formula & space group & case & functional & remark & result \\
\hline
SbP & P$\bar{1}$, no. 2 & neutral P-on-Sb antisite defect, 36-atom cell & LDA & doubtful: the cells may differ in a second way, such as a distortion that only some of them made, so their differences needn't come from the stated change & electronic density of states near the Fermi level (within about 0.4 eV) 0.179 states/eV per atom \\
ZnMgCd$_4$S$_6$ & P1, no. 1 & - & PBEsol & - & formation energy from the elements -0.78 eV atom⁻¹ \\